DFT results

DFT-PBEsol gives the (100) surface of VCuAl (P4/nmm) (7.6 Å film) a surface energy σ of 2.25 J m-2.